DFT results

r2SCAN meta-GGA predicts that the point defect Ni_Ti in rutile titanium dioxide (charge 0, atom: Ti with 6 O at 1.93 to 2.00 Å, 3.5 Å from the defect) (remark: metastable, as the same atoms form a lower defect; the ground state's spin is unsure) has a Bader charge of Ti (ground state) of 2.34 e and a change in the Bader charge of Ti (from the perfect crystal) of -0.01 e.

r2SCAN meta-GGA predicts that a Ti atom (bonded to 5 N at 1.97 to 2.12 Å and 1 F at 2.37 Å; bonded to the added F; 2.2 Å into the electrode from the electrode's outer plane) at interstitial F (2.3 Å into the electrode from the electrode's outer plane) in a stack of monoclinic HfO2(010) between TiN(001) electrodes (remark: one small model of the interface; the stack has a lower, rebuilt form; includes a wider rearrangement of the stack; atoms move off their sites) has a Bader charge of Ti (ground state) of 1.78 e.

r2SCAN on r2SCAN+rVV10 geometries gives a Ti atom (bonded to 4 I, and to Ru of the surface) of intact adsorbed TiI4 on bare Ru(0001) (coverage 0.99 per nm²) (remark: partly dissociated, with a bond stretched by over 18%; at best metastable, as a reacted form is lower) a Bader charge of Ti (ground state) of 1.39 e, a Bader charge of Ti (with the core hole, counting its charge) of 1.04 e and an adsorbate's gain of Bader electrons with the core hole (which overstates the charge transfer) of 1.21.

r2SCAN on r2SCAN+rVV10 geometries gives a Ti atom (bonded to 4 O, and to 2 Mo of the surface) of intact adsorbed Ti(OMe)4 on bare Mo(110) (coverage 0.89 per nm²) a Bader charge of Ti (ground state) of 1.69 e, a Bader charge of Ti (with the core hole, counting its charge) of 1.32 e and an adsorbate's gain of Bader electrons with the core hole (which overstates the charge transfer) of 1.21.